Relaxed structures from a DFT study of these cases:
- an O vacancy with added Cl near the interface of amorphous HfO2 on amorphous InGaZnO4
- an O vacancy near the interface of amorphous HfO2 on amorphous InGaZnO4

They can include metastable forms and reference structures, such as a clean host or a free molecule. Learned potentials proposed many of the starting structures, and made any amorphous part.

A periodic cell (ClGa20Hf40In20O159Zn20, charge +1), relaxed in r2SCAN:
260
Lattice="11 0 0 0 11 0 0 0 26.3517" pbc="T T T"
O 7.883 1.01 0.026
O 6.104 8.372 0.059
In 1.762 9.294 0.233
O 5.205 0.055 0.446
O 4.43 5.684 0.472
Ga 0.891 4.345 0.714
O 3.483 8.259 0.691
In 9.506 2.182 0.886
O 10.392 5.586 0.901
Zn 5.292 1.988 1
O 0.264 7.958 1.108
O 7.631 9.764 1.522
Zn 7.045 7.532 1.577
O 7.225 5.444 1.695
In 4.873 9.576 1.836
In 9.73 9.61 1.836
O 0.791 10.294 1.828
In 1.913 1.052 1.916
O 1.887 5.399 1.941
O 0.822 2.873 1.994
Zn 7.321 0.587 2.079
O 3.71 2.15 2.167
In 3.676 6.617 2.239
Ga 9.025 5.512 2.269
O 8.859 7.477 2.257
O 6.693 2.418 2.35
Ga 0.691 6.771 2.466
O 9.321 0.799 2.57
O 9.251 3.649 2.651
O 5.428 7.76 2.745
Zn 2.96 3.775 2.818
Zn 6.222 4.205 2.844
O 3.235 10.462 2.824
O 2.009 7.833 3.144
O 4.546 4.87 3.411
O 5.871 10.873 3.38
Ga 1.636 9.629 3.549
O 10.498 5.935 3.634
Zn 4.265 0.961 3.71
In 0.143 3.852 3.799
Zn 8.17 2.494 3.906
O 10.409 9.311 3.897
O 1.255 0.672 4.056
O 2.048 4.033 4.52
O 7.74 5.998 4.462
In 9.194 7.632 4.481
In 10.229 0.398 4.555
In 5.888 7.225 4.706
Ga 6.88 10.407 4.813
O 3.775 6.88 4.864
O 7.37 8.69 4.949
O 10.17 2.628 5.144
O 6.776 3.294 5.079
O 8.203 0.719 5.162
O 3.786 1.771 5.378
In 3.729 4.846 5.435
O 2.155 9.507 5.39
Ga 7.316 4.861 5.858
In 2.069 0.655 6.041
Ga 3.095 8.074 6.042
Zn 5.454 2.191 6.115
O 6.039 0.14 6.295
O 5.719 5.706 6.285
O 9.968 7.552 6.427
O 0.019 10.749 6.436
O 4.818 8.569 6.673
Zn 0.461 8.825 6.67
Ga 10.601 3.058 6.893
Ga 7.772 0.965 7.05
O 0.161 4.778 7.131
O 8.4 4.91 7.33
O 1.881 7.476 7.265
O 3.333 4.495 7.415
O 0.982 1.933 7.535
Ga 9.856 6.067 7.461
Ga 4.962 10.22 7.485
O 9.202 2.135 7.73
Zn 5.676 7.097 7.666
O 3.244 10.867 7.693
O 6.497 2.199 7.787
Zn 1.771 5.644 7.871
O 8.552 10.542 7.914
In 10.441 0.374 8.386
O 7.184 7.389 8.789
O 0.764 9.604 8.773
In 7.809 3.461 8.927
Zn 2.132 2.36 8.951
Ga 4.261 4.612 9.047
O 5.86 10.506 9.031
O 4.595 6.53 9.147
O 10.499 6.611 9.152
Ga 2.509 10.146 9.24
In 7.707 9.279 9.265
Zn 5.583 1.547 9.508
O 3.903 2.82 9.522
O 6.097 4.465 9.681
O 2.459 5.551 9.796
Ga 0.101 8.239 9.844
O 9.526 4.041 9.904
O 3.779 9.051 10.005
O 2.07 0.629 10.207
O 9.977 0.818 10.418
Ga 3.328 7.229 10.401
O 9.527 8.94 10.438
In 6.377 6.372 10.495
O 7.336 2.062 10.583
Ga 9.759 5.692 10.626
O 1.238 3.025 10.652
O 1.555 7.865 10.946
Ga 5.037 10.048 11.095
O 4.834 0.864 11.173
Ga 1.697 4.714 11.244
O 6.886 9.56 11.234
O 8.27 6.44 11.311
Zn 0.592 0.216 11.391
In 10.276 2.747 11.363
In 3.215 2.075 11.546
In 8.048 0.367 11.67
O 4.658 6.7 11.786
O 0.111 5.382 11.852
O 3.222 4.145 12.078
Zn 6.603 2.918 12.2
In 8.721 8.247 12.344
O 1.243 10.03 12.73
Ga 1.304 8.213 12.835
O 4.352 9.544 12.766
O 10.861 1.422 12.904
Cl 8.742 3.818 12.994
Ga 4.297 5.284 12.982
O 8.963 10.167 13.034
O 6.822 1.192 13.175
O 10.574 7.585 13.226
O 5.747 4.158 13.325
O 2.604 1.449 13.402
O 2.241 6.649 13.399
O 7.215 7.663 13.622
Zn 5.555 8.458 13.683
Zn 3.046 10.562 13.724
O 0.944 3.952 13.835
Zn 10.599 10.536 13.758
Hf 0.337 5.804 14.061
Hf 1.034 2.147 14.458
O 4.155 5.477 14.849
O 1.685 8.592 14.868
Hf 6.62 1.127 15.093
Zn 8.018 6.925 15.13
O 9.657 5.759 15.212
Hf 3.057 7.17 15.354
O 0.22 0.104 15.494
O 4.855 2.226 15.499
Hf 5.617 4.141 15.491
O 4.817 8.155 15.474
O 10.201 2.576 15.605
O 7.398 2.918 15.633
O 8.168 0.083 15.738
O 2.89 10.671 15.653
O 1.415 5.933 15.871
O 7.085 5.451 16.042
O 5.457 10.731 15.975
O 2.166 2.323 16.185
Hf 8.956 4.152 16.189
Hf 9.644 0.911 16.578
Hf 1.34 9.72 16.571
O 7.712 8.054 16.686
Hf 3.907 0.98 16.814
Hf 5.967 9.068 17.023
O 10.738 8.133 17.151
O 2.501 7.912 17.272
O 10.879 4.351 17.444
O 5.259 4.279 17.489
Hf 0.791 6.535 17.711
Hf 1.66 3.332 17.805
O 8.331 4.511 18.035
O 10.194 10.505 17.971
O 5.621 1.379 18.085
O 5.238 7.403 18.059
O 2.231 10.791 18.058
Hf 6.67 5.893 18.19
Hf 8.98 8.658 18.209
O 9.171 1.969 18.253
O 7.39 9.963 18.406
O 3.286 2.283 18.511
O 4.798 9.918 18.573
O 2.168 5.153 18.687
O 0.67 2.123 18.991
O 8.087 7.055 19.14
Hf 3.596 8.349 19.103
Hf 5.138 3.126 19.204
Hf 9.868 3.806 19.272
O 10.6 5.958 19.35
O 1.593 7.663 19.624
Hf 6.22 0.194 19.725
Hf 9.784 0.593 19.683
O 5.87 5.111 19.829
Hf 2.49 0.753 19.868
O 9.969 8.631 20.03
O 6.78 2.344 20.177
O 4.466 1.169 20.477
O 2.879 9.804 20.528
O 0.507 0.076 20.646
O 8.649 4.73 20.564
Hf 1.413 5.718 20.552
O 4.252 7.465 20.73
O 8.175 10.984 20.683
O 9.596 2.278 20.835
O 0.411 4.056 20.842
O 4.094 3.762 20.863
Hf 9.252 6.659 20.913
Hf 0.713 9.02 21.109
O 2.205 1.985 21.502
O 5.968 9.901 21.466
Hf 7.545 3.446 21.688
Hf 4.712 5.592 21.681
O 0.194 6.957 21.803
O 7.856 7.786 21.816
Hf 0.328 2.309 21.968
O 2.582 5.886 22.122
O 6.568 5.125 22.347
Hf 4.166 9.145 22.318
Hf 7.892 9.73 22.338
Hf 4.111 2.27 22.375
O 10.104 9.501 22.548
O 2.094 8.634 22.603
O 3.966 0.131 22.854
O 6.16 2.352 22.858
O 9.015 5.702 22.892
O 5.118 7.367 23.137
O 8.698 2.926 23.282
O 4.194 4.233 23.275
O 0.572 0.826 23.468
O 0.422 3.432 23.582
Hf 7.279 6.697 23.573
Hf 1.543 6.944 23.561
O 8.525 0.114 23.926
O 7.341 8.743 24.086
O 3.269 2.055 24.32
Hf 9.678 4.433 24.393
Hf 10.376 10.412 24.375
O 6.119 0.266 24.54
O 3.947 9.206 24.526
Hf 7.289 1.981 24.584
O 0.104 6.003 24.671
O 2.964 6.301 24.774
Hf 4.122 0.192 24.887
O 5.915 5.802 24.897
O 0.62 8.606 24.884
Hf 1.208 2.025 25.044
Hf 4.037 4.318 25.242
O 8.492 6.288 25.299
Hf 4.611 7.375 25.359
O 5.598 3.01 25.718
O 8.258 3.559 25.666
Hf 7.271 10.005 25.774
O 10.785 0.776 25.923
O 10.757 3.322 25.945
Hf 10.148 7.268 25.913
O 9.311 9.252 25.904
O 2.283 3.653 26.025
O 2.383 0.362 26.113
Zn 6.923 4.856 26.25

A periodic cell (ClGa20Hf40In20O159Zn20, charge +1), relaxed in r2SCAN:
260
Lattice="11 0 0 0 11 0 0 0 26.3517" pbc="T T T"
O 7.836 1.034 0.035
O 6.046 8.39 0.082
In 1.714 9.31 0.225
O 5.162 0.077 0.444
O 4.372 5.703 0.438
Ga 0.866 4.349 0.71
O 3.433 8.269 0.669
In 9.48 2.188 0.871
O 10.368 5.604 0.902
Zn 5.241 2.014 0.983
O 0.212 7.974 1.108
O 7.61 9.781 1.522
Zn 6.997 7.545 1.59
O 7.187 5.458 1.688
In 4.831 9.583 1.822
In 9.697 9.606 1.845
O 0.752 10.31 1.835
In 1.885 1.06 1.909
O 0.781 2.873 1.988
O 1.846 5.392 1.965
Zn 7.268 0.602 2.068
O 3.672 2.168 2.18
In 3.637 6.619 2.209
O 6.637 2.44 2.332
Ga 8.991 5.533 2.268
O 8.808 7.49 2.287
Ga 0.654 6.787 2.465
O 9.263 0.853 2.604
O 9.225 3.674 2.644
Zn 6.172 4.224 2.841
O 5.368 7.769 2.761
O 3.204 10.468 2.831
Zn 2.946 3.788 2.87
O 1.981 7.845 3.139
O 4.51 4.906 3.442
O 5.848 10.884 3.395
O 10.465 5.953 3.642
Ga 1.609 9.638 3.567
Zn 4.236 0.967 3.71
Zn 8.14 2.483 3.849
In 0.116 3.871 3.786
O 10.361 9.337 3.912
O 1.235 0.666 4.073
O 7.693 6.02 4.477
In 9.147 7.652 4.497
In 10.207 0.424 4.577
O 2.014 4.029 4.568
In 5.822 7.217 4.719
Ga 6.849 10.419 4.838
O 3.709 6.872 4.942
O 6.778 3.29 5.045
O 7.311 8.691 4.97
O 8.186 0.719 5.201
O 10.198 2.659 5.175
O 3.763 1.774 5.388
O 2.095 9.499 5.427
In 3.673 4.845 5.516
Ga 7.294 4.853 5.846
In 2.038 0.674 6.066
Zn 5.447 2.197 6.087
Ga 3.039 8.077 6.109
O 6.019 0.146 6.333
O 5.671 5.646 6.289
O 9.952 7.591 6.435
O 10.986 10.805 6.484
O 4.779 8.562 6.703
Zn 0.422 8.87 6.728
Ga 10.627 3.112 6.915
Ga 7.776 1.025 7.069
O 0.135 4.83 7.281
O 8.396 4.926 7.316
O 1.856 7.517 7.382
O 3.308 4.526 7.542
Ga 9.813 6.14 7.508
Ga 4.929 10.214 7.496
O 1.003 1.979 7.592
O 9.209 2.205 7.743
O 6.484 2.267 7.746
Zn 5.626 7.051 7.658
O 3.21 10.865 7.72
Zn 1.762 5.684 8.014
O 8.515 10.662 8.067
In 10.436 0.472 8.447
O 7.27 7.309 8.592
O 0.679 9.654 8.823
In 7.793 3.553 8.898
Zn 2.146 2.388 9.027
O 5.832 10.466 9.059
Ga 4.276 4.62 9.178
O 4.579 6.557 9.2
O 10.453 6.711 9.206
In 7.645 9.205 9.207
Ga 2.442 10.13 9.245
Zn 5.588 1.478 9.467
O 3.969 2.76 9.563
O 6.109 4.532 9.899
O 2.493 5.515 9.986
Ga 0.009 8.355 9.969
O 3.679 9.019 10.01
O 9.404 4.022 10.127
O 2.111 0.578 10.298
O 7.287 2.095 10.39
O 10.115 1.022 10.478
In 6.378 6.606 10.481
Ga 3.247 7.234 10.481
O 9.389 9.054 10.48
Ga 9.762 5.73 10.641
O 1.359 2.975 10.774
O 6.551 8.784 11.048
O 1.459 7.917 11.056
Ga 5.011 9.896 11.084
O 5.03 0.739 11.249
O 8.273 6.452 11.327
In 8.271 0.612 11.46
Ga 1.826 4.622 11.488
Zn 0.694 0.308 11.593
In 3.359 1.907 11.565
In 10.424 2.95 11.601
O 0.117 5.27 11.818
Zn 6.645 3.164 11.912
O 4.586 6.752 11.859
O 3.437 3.982 12.139
In 8.624 8.269 12.366
O 0.266 9.827 12.639
O 4.367 9.484 12.798
Ga 4.46 5.254 12.905
Ga 1.047 8.214 12.947
O 8.3 10.257 12.949
O 7.39 1.741 13.03
O 10.686 1.479 13.066
O 6.009 4.326 13.242
O 2.536 1.004 13.256
O 2.022 6.573 13.413
O 10.383 7.368 13.362
Zn 5.594 8.279 13.527
O 1.097 3.809 13.585
Cl 9.036 4.25 13.558
O 7.282 7.588 13.784
Zn 10.054 10.65 13.887
Hf 0.254 5.604 14.049
Zn 3.246 10.313 14.077
Hf 1.244 2.023 14.432
O 1.862 8.765 14.693
Hf 7.178 0.959 14.805
O 4.216 5.484 14.765
O 5.472 2.241 15.211
Zn 8.27 6.924 15.223
Hf 2.971 7.095 15.274
O 4.712 8.158 15.347
Hf 5.688 4.242 15.371
O 8.765 10.842 15.428
O 0.477 0.215 15.468
O 9.952 5.928 15.738
O 1.498 5.68 15.802
O 5.828 10.747 15.761
O 8.207 2.343 15.854
O 2.666 2.507 15.865
O 10.889 2.703 15.924
O 7.29 5.285 15.931
O 3.134 10.704 15.983
Hf 9.119 4.122 16.337
Hf 9.851 1.044 16.577
Hf 4.333 1.21 16.563
O 7.632 8.109 16.707
Hf 1.294 9.715 16.651
Hf 5.834 8.976 16.808
O 2.397 7.802 17.14
O 10.755 8.184 17.075
O 5.316 4.218 17.356
Hf 1.67 3.293 17.49
Hf 0.601 6.399 17.503
O 10.829 4.346 17.603
O 10.411 10.539 17.846
O 5.163 7.325 17.912
O 5.729 1.391 18.033
O 8.29 4.463 18.081
Hf 6.666 5.917 18.183
Hf 9.031 8.724 18.152
O 9.29 1.945 18.316
O 3.356 2.223 18.272
O 2.187 10.251 18.317
O 2.064 5.108 18.54
O 5.023 9.847 18.511
O 7.868 10.325 18.538
O 0.915 1.995 18.73
Hf 3.498 8.446 19.02
O 8.082 7.107 19.09
Hf 5.123 3.128 19.154
O 10.557 6.037 19.331
Hf 9.853 3.74 19.362
O 1.589 7.709 19.63
Hf 6.246 0.204 19.747
Hf 9.626 0.41 19.653
Hf 2.474 0.783 19.704
O 5.831 5.138 19.754
O 9.929 8.81 19.986
O 6.763 2.402 20.145
O 4.47 1.213 20.364
Hf 1.373 5.724 20.41
O 0.458 0.097 20.6
O 8.642 4.724 20.598
O 4.202 7.498 20.626
O 2.94 9.849 20.587
O 9.653 2.167 20.789
O 4.064 3.783 20.792
O 0.429 3.996 20.766
O 8.064 0.125 20.899
Hf 9.222 6.675 20.902
Hf 0.741 9.058 21.049
O 2.208 1.927 21.402
O 5.929 9.884 21.425
Hf 4.63 5.654 21.629
Hf 7.451 3.481 21.7
O 0.141 6.979 21.741
O 7.831 7.801 21.805
Hf 0.337 2.2 21.913
O 2.514 5.899 22.024
Hf 4.063 2.287 22.324
O 6.492 5.16 22.295
Hf 4.136 9.182 22.261
Hf 7.86 9.743 22.382
O 2.041 8.65 22.593
O 10.038 9.51 22.552
O 3.979 0.171 22.826
O 6.095 2.367 22.848
O 8.959 5.707 22.883
O 5.052 7.358 23.076
O 4.124 4.255 23.222
O 8.624 2.925 23.252
O 0.577 0.783 23.457
O 0.352 3.373 23.531
Hf 7.227 6.705 23.547
Hf 1.494 6.938 23.489
O 8.485 0.091 23.987
O 7.244 8.731 24.099
O 3.211 2.072 24.273
Hf 9.652 4.411 24.346
Hf 10.356 10.393 24.37
O 6.087 0.272 24.537
O 3.919 9.234 24.502
Hf 7.237 1.99 24.582
O 0.063 5.997 24.625
O 2.928 6.322 24.714
Hf 4.088 0.214 24.86
O 5.866 5.815 24.872
O 0.583 8.602 24.878
Hf 1.169 2.038 25.02
Hf 3.999 4.336 25.196
O 8.446 6.309 25.289
Hf 4.562 7.402 25.326
O 8.224 3.573 25.639
O 5.545 3.011 25.682
Hf 7.243 10.014 25.776
O 10.743 0.794 25.909
O 10.727 3.346 25.93
Hf 10.121 7.258 25.89
O 9.272 9.237 25.9
O 2.25 3.669 26.001
O 2.35 0.378 26.104
Zn 6.924 4.91 26.222

A periodic cell (ClGa20Hf40In20O159Zn20, charge +1), relaxed in HSE06:
260
Lattice="11 0 0 0 11 0 0 0 26.3517" pbc="T T T"
O 7.883 1.019 0.024
O 6.103 8.388 0.061
In 1.752 9.299 0.242
O 5.2 0.061 0.454
O 4.422 5.701 0.462
Ga 0.896 4.341 0.716
O 3.475 8.275 0.679
In 9.5 2.173 0.876
O 10.408 5.597 0.897
Zn 5.288 1.993 1.008
O 0.245 7.974 1.111
O 7.663 9.765 1.504
Zn 7.042 7.523 1.571
O 7.23 5.433 1.692
In 4.868 9.575 1.824
In 9.735 9.602 1.843
O 0.791 10.297 1.835
In 1.915 1.047 1.925
O 1.89 5.41 1.929
O 0.863 2.883 2.01
Zn 7.323 0.58 2.075
O 3.703 2.142 2.177
In 3.67 6.624 2.217
Ga 9.031 5.507 2.252
O 8.853 7.466 2.262
O 6.684 2.413 2.367
Ga 0.684 6.769 2.452
O 9.321 0.814 2.574
O 9.268 3.647 2.633
O 5.416 7.761 2.73
Zn 2.955 3.775 2.821
O 3.237 10.454 2.813
Zn 6.225 4.209 2.864
O 2.005 7.832 3.123
O 4.536 4.886 3.409
O 5.882 10.851 3.377
Ga 1.652 9.626 3.54
O 10.499 5.926 3.619
Zn 4.273 0.945 3.704
In 0.145 3.854 3.793
Zn 8.184 2.488 3.894
O 10.375 9.307 3.894
O 1.253 0.651 4.06
O 2.043 4.051 4.52
O 7.731 5.995 4.458
In 9.178 7.621 4.473
In 10.232 0.385 4.553
In 5.886 7.218 4.681
Ga 6.884 10.397 4.816
O 3.781 6.911 4.864
O 7.355 8.675 4.941
O 10.189 2.624 5.132
O 6.786 3.299 5.075
O 8.212 0.7 5.167
O 3.794 1.718 5.387
In 3.705 4.894 5.418
O 2.147 9.501 5.38
Ga 7.307 4.868 5.857
In 2.067 0.636 6.039
Zn 5.467 2.182 6.103
Ga 3.098 8.09 6.051
O 6.052 0.13 6.298
O 5.718 5.726 6.264
O 9.963 7.521 6.406
O 0.013 10.737 6.436
O 4.806 8.582 6.689
Zn 0.447 8.808 6.651
Ga 10.615 3.037 6.883
Ga 7.78 0.955 7.049
O 0.154 4.758 7.147
O 1.872 7.47 7.245
O 8.389 4.91 7.328
O 3.347 4.514 7.39
O 0.989 1.913 7.525
Ga 9.855 6.049 7.459
Ga 4.958 10.231 7.486
O 9.213 2.125 7.722
Zn 5.662 7.102 7.662
O 3.23 10.846 7.692
O 6.514 2.189 7.781
Zn 1.772 5.64 7.866
O 8.547 10.541 7.934
In 10.437 0.359 8.381
O 7.151 7.415 8.805
O 0.757 9.601 8.786
In 7.813 3.449 8.918
Zn 2.124 2.331 8.962
Ga 4.26 4.609 9.027
O 5.848 10.512 9.032
O 4.586 6.518 9.142
O 10.474 6.603 9.154
Ga 2.504 10.136 9.243
In 7.697 9.285 9.276
Zn 5.59 1.551 9.514
O 3.897 2.827 9.515
O 6.104 4.465 9.644
O 2.454 5.547 9.793
Ga 0.092 8.226 9.839
O 9.507 4.034 9.917
O 3.771 9.049 10.02
O 2.082 0.622 10.211
O 9.987 0.814 10.408
Ga 3.331 7.219 10.4
O 9.515 8.917 10.433
In 6.374 6.356 10.475
O 7.343 2.059 10.589
Ga 9.746 5.683 10.635
O 1.231 3.02 10.654
O 1.552 7.859 10.936
Ga 5.032 10.059 11.096
O 4.826 0.875 11.177
Ga 1.692 4.709 11.235
O 6.884 9.592 11.226
In 10.274 2.729 11.345
O 8.255 6.439 11.309
Zn 0.602 0.223 11.395
In 3.216 2.082 11.545
In 8.038 0.369 11.68
O 0.114 5.387 11.847
O 4.661 6.671 11.767
O 3.212 4.142 12.08
Zn 6.626 2.913 12.223
In 8.726 8.245 12.339
O 1.238 10.019 12.729
Ga 1.296 8.206 12.819
O 4.368 9.553 12.768
O 10.865 1.427 12.902
Cl 8.763 3.804 12.98
Ga 4.303 5.271 12.977
O 8.981 10.166 13.001
O 6.828 1.187 13.188
O 10.573 7.582 13.222
O 5.75 4.157 13.332
O 2.594 1.452 13.387
O 2.234 6.659 13.405
O 7.238 7.698 13.634
Zn 5.574 8.489 13.709
Zn 3.04 10.564 13.712
O 0.942 3.957 13.845
Zn 10.601 10.54 13.761
Hf 0.338 5.806 14.059
Hf 1.035 2.152 14.456
O 4.162 5.485 14.839
O 1.694 8.598 14.873
Hf 6.621 1.135 15.104
Zn 8.018 6.934 15.142
O 9.655 5.751 15.204
Hf 3.057 7.172 15.351
O 0.215 0.101 15.505
O 4.864 2.237 15.51
Hf 5.622 4.15 15.497
O 4.815 8.16 15.484
O 10.206 2.577 15.616
O 7.4 2.931 15.628
O 2.892 10.687 15.644
O 8.173 0.101 15.742
O 1.413 5.949 15.874
O 5.461 10.739 15.987
O 7.09 5.456 16.055
O 2.165 2.332 16.184
Hf 8.959 4.156 16.195
Hf 9.649 0.914 16.588
Hf 1.361 9.723 16.561
O 7.716 8.069 16.695
Hf 3.904 0.988 16.816
Hf 5.966 9.069 17.037
O 10.743 8.144 17.168
O 2.504 7.916 17.275
O 5.272 4.281 17.497
O 10.879 4.357 17.451
Hf 0.795 6.545 17.716
Hf 1.657 3.334 17.805
O 8.338 4.515 18.039
O 10.169 10.511 17.987
O 2.249 10.806 18.047
O 5.607 1.374 18.097
O 5.245 7.399 18.067
Hf 6.673 5.884 18.205
Hf 8.979 8.662 18.22
O 9.18 1.977 18.259
O 7.381 9.959 18.415
O 3.282 2.291 18.51
O 4.802 9.904 18.589
O 2.16 5.152 18.686
O 0.673 2.126 18.994
O 8.091 7.056 19.146
Hf 3.601 8.34 19.111
Hf 5.136 3.121 19.211
Hf 9.872 3.811 19.279
O 10.606 5.957 19.358
O 1.598 7.654 19.622
Hf 6.214 0.188 19.732
Hf 9.783 0.604 19.691
O 5.87 5.099 19.839
Hf 2.487 0.753 19.866
O 9.973 8.623 20.039
O 6.772 2.339 20.187
O 4.458 1.167 20.478
O 2.868 9.799 20.522
O 0.508 0.075 20.642
O 8.651 4.729 20.567
Hf 1.409 5.718 20.552
O 4.249 7.462 20.739
O 8.175 10.981 20.683
O 9.604 2.281 20.842
O 0.413 4.055 20.845
O 4.101 3.758 20.872
Hf 9.254 6.659 20.914
Hf 0.715 9.018 21.109
O 2.206 1.982 21.503
O 5.973 9.901 21.471
Hf 7.534 3.457 21.69
Hf 4.707 5.588 21.694
O 0.201 6.961 21.802
O 7.866 7.787 21.825
Hf 0.333 2.311 21.97
O 2.578 5.883 22.121
Hf 4.17 9.145 22.32
Hf 7.898 9.73 22.34
Hf 4.11 2.264 22.378
O 6.564 5.134 22.353
O 2.096 8.633 22.601
O 10.108 9.507 22.551
O 3.973 0.131 22.859
O 6.158 2.359 22.864
O 9.013 5.7 22.892
O 5.12 7.369 23.137
O 8.682 2.938 23.283
O 4.19 4.229 23.278
O 0.568 0.834 23.472
O 0.409 3.425 23.591
Hf 7.282 6.701 23.573
Hf 1.548 6.946 23.558
O 8.521 0.108 23.931
O 7.339 8.746 24.084
O 3.265 2.045 24.323
Hf 9.677 4.436 24.392
Hf 10.377 10.414 24.376
O 3.956 9.209 24.514
O 6.117 0.278 24.554
Hf 7.28 1.991 24.586
O 0.108 6.008 24.662
O 2.974 6.308 24.765
Hf 4.121 0.189 24.891
O 5.919 5.817 24.901
O 0.63 8.61 24.892
Hf 1.207 2.026 25.046
Hf 4.031 4.335 25.24
O 8.505 6.29 25.293
Hf 4.616 7.386 25.355
O 5.592 3.032 25.731
O 8.262 3.558 25.662
Hf 7.284 10.01 25.768
O 10.784 0.778 25.921
Hf 10.155 7.272 25.904
O 9.318 9.248 25.887
O 10.755 3.318 25.961
O 2.279 3.659 26.014
O 2.378 0.354 26.117
Zn 6.917 4.845 26.247
